The step edge parallel to [1-10] between (110) terraces of elemental tantalum (space group Im-3m) (vicinal model: unreconstructed (3 3 -2), single-height steps, terrace width = 4.9 Å) was studied in RPBE on rescaled PBEsol geometries (remark: such dipoles came out smaller than the few measured ones), where its step dipole moment per repeat unit (positive when it reduces the work function) equals 0.580 D.

The reaction O-HfCl3* + HCOOH → O-HfCl2(O2CH)* + HCl (co-reactant's ligand exchange; following O-H* + HfCl4 → O-HfCl3* + HCl; the grafted Hf is bonded to one O and one OH of the surface) on low-cristobalite SiO<sub>2</sub>(101) with 4.9 single silanol groups per square nanometre (1.63 nm² surface cell) was studied in r²SCAN+rVV10 (remark: the saddle may be that of another motion), where its TS distance between the H and Cl atoms that become bonded equals 1.40 Å, its TS distance between the Hf and O atoms that become bonded equals 2.01 Å, its TS bond length of the O–H bond that is cleaved equals 1.44 Å, its TS bond length of the Hf–Cl bond that is cleaved equals 4.25 Å and its lower bound on the imaginary vibrational wavenumber of the transition state equals 27 1/cm.

Within ωB97M-V/SMD//B3LYP-D4, the intermediate in the aqueous cleavage of the Si-Si bond of Si(AsH2)(SiH3)(OH)-SiH3 (a cluster model of silicon with arsenic) by F⁻ (3 further explicit waters, etchant at 1 mol/L, associative path; at this point: adduct) is found to have a Si-Si WBO (bond to leaving group) of 0.93, an IAO charge on the central Si atom of 0.87 e, an IAO charge q(Si) of the leaving atom of 0.30 e and a WBI(Si–F, new bond) of 0.39.

an acetylacetonate (acac) adlayer on Co/Si-terminated CoSi<sub>2</sub>(110) (1.21 nm² cell, acac: acetylacetonate) was studied in optB88-vdW//rev-vdW-DF2 (remark: not checked against measurements; the surface itself rearranges; at best metastable in rev-vdW-DF2; a forced packing, past saturation), where its average formation energy per adsorbate at a coverage of 5.8 nm⁻², relative to gas-phase CH<sub>4</sub>, H<sub>2</sub>O and H<sub>2</sub> equals 5.21 eV.

nitrogen incorporated in place of oxygen in an amorphous In-Zn-O network (In-to-Zn ratio of 1 to 5) (on a fourfold-coordinated O site with Zn (1.90, 1.91, 1.92 Å) and In (2.30 Å) neighbors in the pristine host) was studied in r2SCAN (remark: a learned potential made the glass; not checked against measurements, and a related check on crystals missed; a single hole may be bound too weakly; one site in one model; may include the glass's own relaxation; the holes would rather be in the valence band), where its effective two-electron correlation energy (U_eff) equals 0.63 eV.

Within HISS, near-interface V_O, monoclinic HfO<sub>2</sub>(001) on amorphous SiO<sub>2</sub> (0.2 Å into the monoclinic HfO2 from interface 1, at a site bonded to 2 Hf + 1 Si) (remark: one site in one model; one charge is only metastable; the defect moves or rebonds away from this site; the same calculation in HSE06 missed its lab check) is found to have a (+2/+1) charge transition level above the VBM of monoclinic HfO<sub>2</sub> of 7.07 eV.

Within r²SCAN-D4//ωB97X-D3(BJ), the reactant complex of the gas-phase reaction Hf(CH3O)(MeCp)2(CH3) + Si(OH)(NH2)3 → Hf(OSi(NH2)3)(CH3O)(MeCp)(CH3) + MeCpH (singlet; second reactant: a molecular model of a silanol on nitride; surface modeled: silicon nitride; MeCpH: 1-methylcyclopentadiene) (remark: not checked against measurements) is found to have an enthalpy relative to the separated reactants at 298 K of -35.7 kJ/mol.

Within PBEsol on HSE06 geometries, interstitial H (charge 0; spin moment 1 μB; 0.1 Å into the Si from the interface; nearest its centre are H at 0.0 Å, Si at 1.5 Å and Si at 2.3 Å) in a stack of SiO<sub>2</sub> film on the Si(001) substrate in model 2 (remark: atoms' shifts narrowly missed their lab check; one small model of the interface) is found to have a defect-induced initial-state ΔE<sub>B</sub>(Si 2p) for one atom at a distance of 1.5 Å from the defect center of -0.33 eV, a defect-induced initial-state ΔE<sub>B</sub>(Si 2p) for one atom at a distance of 2.3 Å from the defect center of -0.10 eV, a defect-induced O 1s core-level binding energy shift (initial-state approximation, single atom at 2.5 Å from the defect centre, lower-valued of 2 groups there) of -0.04 eV, a defect-induced O 1s core-level binding energy shift (initial-state approximation, single atom at 2.5 Å from the defect centre, higher-valued of 2 groups there) of 0.05 eV, a defect-induced initial-state ΔE<sub>B</sub>(O 1s) for one atom at a distance of 2.9 Å from the defect center of 0.04 eV and a defect-induced initial-state ΔE<sub>B</sub>(Si 2p) for one atom at a distance of 2.9 Å from the defect center of -0.01 eV.